Simulation summary

cubic Cu1 Ga2 Ir1 (space group Fm-3m, no. 225)
functional: DFT-PBEsol
density: 12.05 g/cm³
mean distance to the nearest neighbour: 2.605 Å
lattice constant a: 6.016 Å
mean distance from the Cu site to its 8 nearest neighbours: 2.605 Å

InGa2PBi2 (space group P3m1)
functional: DFT (r2SCAN)
density: 6.514 g/cm³
mean distance to the nearest neighbour: 2.601 Å
lattice constant a: 4.362 Å
lattice constant c: 10.88 Å
mean distance from the Bi site to its 4 nearest neighbours: 2.782 Å

cubic Au1 Bi1 Ca2 (space group Fm-3m, no. 225), -0.75% isotropic strain within the (001) plane
functional: hybrid DFT (HSE06)
density: 7.416 g/cm³
mean distance to the nearest neighbour: 3.282 Å
shortest distance from Au to its first shell of neighbours: 3.282 Å
longest distance from Au to its first shell of neighbours: 3.282 Å
strain normal to the (001) plane: 0.294 %

ScAuSn (space group P63mc)
functional: DFT (r2SCAN)
density: 9.296 g/cm³
mean distance to the nearest neighbour: 2.783 Å
lattice constant a: 4.543 Å
lattice constant c: 7.207 Å
mean distance from the Au site to its 7 nearest neighbours: 2.800 Å